First-principles data

| formula | space group | system | functional | remark | result |
|---|---|---|---|---|---|
| alpha-molybdenum disilicide | No. 139 | - | LDA | - | density of states within about 0.4 eV of the Fermi energy 0.130 states/eV per atom |
| rhombohedral AgSnSe2 (silver tin diselenide) | No. 166 | Se_Sn^× center, 28 atoms/cell | GGA-PBE | - | density of states within about 0.4 eV of the Fermi energy 0.292 states/eV per atom |
| trigonal TaSeS | No. 156 | - | r²SCAN | - | density of states within about 0.4 eV of the Fermi energy 0.448 states/eV per atom |
| Zr2NbCN2 | Imm2 | - | GGA-PBEsol | doubtful: it relaxed to a cell whose proportions differ from the given one's by over 8% | density of states within about 0.4 eV of the Fermi energy 0.342 states/eV per atom |
| triclinic CoNiSi4 | No. 2 | V_Ni^× center, 36 atoms/cell | GGA-PBEsol | - | density of states within about 0.4 eV of the Fermi energy 0.207 states/eV per atom |
| rhombohedral InP3 (indium triphosphide) | No. 166 | - | GGA-PBE | - | density of states within about 0.4 eV of the Fermi energy 0.140 states/eV per atom |
| B2 MgTl | Pm-3m | Sn substituting for Tl, 6.25% Sn | LDA | - | density of states within about 0.4 eV of the Fermi energy 0.377 states/eV per atom |
| trigonal MnTiP2 | No. 164 | - | revTPSS | - | density of states within about 0.4 eV of the Fermi energy 0.662 states/eV per atom; spin polarization ratio near the Fermi energy -14.87 %; largest local spin magnetic moment μ_spin 2.542 μB |